A two-dimensional crystal of ordered Hf₀.₇₅Zr₀.₂₅Se₁.₂₅S₀.₇₅ was studied in PET-OMat-S+D3(BJ) (machine-learned potential), where its energy of mixing from Hf3ZrS8 and Hf3ZrSe8 as such sheets equals -0.767 meV/atom.
A two-dimensional crystal of ordered Hf₀.₇₅Zr₀.₂₅Se₁.₅S₀.₅ was studied in PET-OMat-S+D3(BJ) (machine-learned potential), where its energy of mixing from Hf3ZrS8 and Hf3ZrSe8 as such sheets equals -2.302 meV/atom.